DFT results

compound; symmetry; theory; average volume per atom [Å³ per atom]
tetragonal AcMgTlH; P4/nmm; r2SCAN; 23
tetragonal GdBiCu2O2Se2; P4mm; r2SCAN; 17
tetragonal BaSm2Sc2O7; P42/mnm; r2SCAN; 14
CsHgI; P-3m1; r2SCAN+rVV10; 48
cubic Ti7SiN8; Fm-3m; r2SCAN; 9
tetragonal MgCrIn5; P4/mmm; r2SCAN; 24
Cs2Er2PuS6; C2/m; r2SCAN+rVV10; 30
tetragonal BaAu4Bi2; I4/mmm; r2SCAN+rVV10; 25
murdochite-type Mg6MnO8; -; r2SCAN+U; 10
rhombohedral Cs2CaCu3F12; R-3m; r2SCAN; 16
monoclinic CsCe(CO3)2; C2/c; r2SCAN+U; 16
tetragonal Y2ScAl; P4mm; r2SCAN; 26
PbAl3(BO3)4; R32; r2SCAN; 9
Y6ZnSe2S3; C2/m; r2SCAN; 23
monoclinic Al4Si2O8(OH)F3; Pc; r2SCAN; 9
ZnIn5Te8; C2; r2SCAN+rVV10; 35
cubic AlPuO3; Pm-3m; r2SCAN; 10
monoclinic NaZnAsS3; P21/m; r2SCAN+rVV10; 21
monoclinic Zr2PtGa; P21/m; r2SCAN; 19
orthorhombic Y7Pd2S2; Imm2; r2SCAN; 25
KCrV2O7; P2/c; r2SCAN+U; 12
tetragonal NiAuAl; I4mm; r2SCAN; 14
rhombohedral Rb3AgS2; R-3c; r2SCAN+rVV10; 35
tetragonal LaPd4Ga8; I4/mmm; r2SCAN; 17